Ruddlesden-Popper Ba2ZrO4 [I4/mmm, No. 139] by HSE06 hybrid DFT => theoretical bandgap energy 4.62 eV